Computed values

r2SCAN+rVV10 gives the etch step *PtF4 + *F → PtF5(g) (the Pt is an adatom, and takes F from the terrace) on Pt(111) with 0.9 F per nm² on its terrace (1.07 nm² cell) (remark: not checked against measurements; its electronic state is in doubt; the open-shell product is less sure) an E_des of the gaseous product of 4.09 eV. optB88-vdW//r2SCAN+rVV10 gives an inhibitor layer of HCOOH (bound by HCOOH → CHO2* + ½ H2) on bare TiN(100) surface (1.78 nm² periodic slab model) (remark: r2SCAN+rVV10 missed its lab check on layers' densities and losses; its electronic state is in doubt) a saturation coverage θ_sat (filled until no sites remain or further molecules gain over 1.5 eV less than the first) of 5.6 molecules per nm².